First-principles data

r2SCAN+rVV10 gives the ligand transfer F* + SiHCl(CH3)2 → Cl* + SiHF(CH3)2, which hands Cl to the added Zn atom (originally bonded to 5 F) on ZnF₂(110) + 1 ZnF₂ unit (1.65 nm² cell) (remark: the product has a lower form) a zero-point contribution to the reaction energy with reactants and products both at infinite separation of 0.00 eV.
rev-vdW-DF2 predicts that an ordered monolayer of the phosphonic acid C8H19O3P (R-PO(OH)2 → RPO3H* + ½ H2, R = octyl) on bare Rh(111) (4.6 molecules per nm², 2 per cell) has a number of gauche defects in the chains of 0 per cell, a mean number of surface anchoring bonds of 2 per molecule and a mean bonding distance between oxygen in the molecule and rhodium in the surface of 2.12 Å.
DD-r2SCAN predicts that a H interstitial neighboring a Zr-on-Ga substitution in β-gallium oxide (in its lowest form at each charge) (remark: not checked against measurements) has a lowest eigenvalue of the elastic dipole tensor in charge state 0 (positive for lattice expansion) of 11.6 eV, a middle principal value of the elastic dipole tensor P_ij at q = 0 (positive = expands the crystal) of 16.3 eV and a highest principal component of the elastic dipole tensor, P_max (charge state 0, positive for expansion of the host) of 17.3 eV.
r2SCAN+rVV10 predicts that layered hexagonal (held flat) AlN with Y on 16.7% of the cation sites, with the dopants confined to every second basal plane (stress-free, Al40Y8N48 cell) has an effective coordination number of Al of 4.3, a mean Al bond length of 1.974 Å, an effective coordination number of Y of 4.8, a mean Y bond length of 2.183 Å, an effective coordination number of N of 4.2 and a mean N bond length of 1.995 Å.
r2SCAN predicts that a free-standing 1.1 nm thick (100) film of copper dialuminide (No. 140) (11 atomic layers, both faces Al-terminated and cut 1.09 Å above the next Al layer, with 3.5 O atoms/nm² adsorbed in an ordered layer on the top face) (remark: partly reconstructed from the ideal cut) has an optimized spacing between layers 1 and 2, counted from the top surface of 1.022 Å, an optimized spacing between layers 2 and 3, counted from the top surface of 1.148 Å and an optimized spacing between layers 3 and 4, counted from the top surface of 1.026 Å.
r2SCAN + transition-state theory gives H interstitial defect in a-In-Ga-Sn-Zn-O (In:Ga:Sn:Zn = 2:1:1:2 at.) (145-atom sample no. 6) (remark: a learned potential made the glass; the activation energy is too high, to judge by measurements on In-Ga-Zn oxides) a defect diffusivity at 100 °C in charge state +1, as log10(D in cm²/s) of -20.7, a defect diffusivity at 200 °C in charge state +1, as log10(D in cm²/s) of -16.5, a defect diffusivity at 300 °C in charge state +1, as log10(D in cm²/s) of -13.7 and a defect diffusivity at 400 °C in charge state +1, as log10(D in cm²/s) of -11.7.
r2SCAN on r2SCAN+rVV10 geometries gives an N atom (bonded to 2 C and Si, and to Zr of the surface) of intact adsorbed SiH2(NEt2)2 on bare monoclinic-phase ZrO₂ (-111) substrate (coverage 0.75 per nm²) a ground-state QTAIM charge of N of -1.48 e, a Bader charge on N in the core-hole state, including the charge of the hole of -1.31 e and a screening electrons gained by the adsorbate with the core hole (Bader count, which overstates charge transfer) of 0.21.
r2SCAN predicts that interstitial Al in α-Al2O3 (R-3c) (net spin 1 μB at charge 0 and 0 μB at charge -1, in a metastable form at charge 0) (remark: such energies were too low in their lab check) has a vertical photoionization energy for electron emission from charge state -1 of 2.02 eV and a vertical emission energy for recombination of a valence band hole with the defect in charge state -1 of 5.13 eV.
r2SCAN-D4//ωB97X-D3(BJ) gives the exchange reaction WBr₅(g) + GeH₄(g) → WHBr₄(g) + GeH₃Br(g) (remark: not checked against measurements; strong spin-orbit coupling is left out) a Δ‡H at 298 K (doublet PES, referenced to separated reactants) of 67.6 kJ mol⁻¹.
PBEsol ΔSCF on r2SCAN+rVV10 geometries gives a C atom (bonded to 2 H and C, and to 3 Cu of the surface) of intact adsorbed C2H5 on bare Cu(111) (coverage 1.14 per nm²) (remark: not checked against measurements) an E_B(C 1s) + Φ(adsorbate-free surface) − E_B(C 1s of C bonded to 4 H in gas-phase CH₄) of -2.07 eV.
HISS predicts that interstitial Ga near the interface of amorphous HfO2 on amorphous In3GaZn2O8 (7.0 Å into the amorphous In3GaZn2O8 from interface 2, bonded to 4 O at charge +3, Fermi level at the VBM of amorphous In3GaZn2O8, against α-Ga) (remark: one site in one model; a hybrid's energy for a metal is a doubtful reference; not checked against measurements) has a formation energy of the defect with charge q = +3 of -9.01 eV.
r2SCAN+rVV10//rev-vdW-DF2 gives the WBr* to W* + Br* step over Si-terminated tetragonal WSi₂(112) pre-covered by Si at 14.5 per nm² (1.24 nm² cell) (remark: the same calculation in rev-vdW-DF2 missed its lab check on clean surfaces' barriers; the barrier may be too high, as the path starts above the reactants' lowest state; the search may have missed a lower arrangement of the layer) a change in apparent activation energy relative to the clean surface, both measured from the gas phase of -0.31 eV.
transition-state theory on RPBE predicts that a single Ir adatom at an A step (with a square microfacet) of fcc Co(111) (remark: the same calculation in r2SCAN+rVV10 missed its lab check on barriers; the prefactor is assumed, and may be tenfold off; only a scale, as the barrier is under 3 kT) has an exchange rate per path for step descent at 25 °C of 8e+11 s⁻¹, an exchange rate per path for step descent at 100 °C of 9.5e+11 s⁻¹, an exchange rate per path for step descent at 250 °C of 1.2e+12 s⁻¹ and an exchange rate per path for step descent at 400 °C of 1.3e+12 s⁻¹.
transition-state theory on HSE06-D3(BJ)//r2SCAN+rVV10 gives the reaction O-WCl5* + H2O → O-WCl4(OH)* + HCl (co-reactant's ligand exchange; following O-H* + WCl6 → O-WCl5* + HCl; the grafted W is bonded to one O of the surface) on (101)-oriented alpha-cristobalite SiO₂ with a silanol number of 4.9 OH/nm2 (all single silanols) (1.63 nm² cell) (remark: r2SCAN+rVV10 missed its lab check on barriers) a lg(k/s⁻¹) for passage over the barrier from the adsorbed state at 300 °C of 0.9 and a lg(k/s⁻¹) for passage over the barrier from the adsorbed state at 400 °C of 2.6.
r2SCAN gives a Ga atom (bonded to 4 O at 1.81 to 1.94 Å) in a-GaZnO (Ga:Zn = 2:1) (defect-free, quenched sample 6) (remark: such values missed their lab check; a learned potential made the glass) a ⁷¹Ga quadrupole coupling constant (C_Q) of 21.6 MHz and an EFG asymmetry parameter η of 0.68.
r2SCAN gives Ti substituting for Sc at the coincidence interface of Al₃Sc(111) with N-terminated WC-type TaN(0001) (one solute atom per 0.87 nm², matched at 1:4 surface cells, rotated by 0°, TaN strained by -1.6% and -1.6%) (remark: not checked against measurements; an idealized interface, with no sites tried inside the TaN) a solute binding energy at the most stable site relative to a substitutional site in bulk Al₃Sc, negative if bound of 0.02 eV.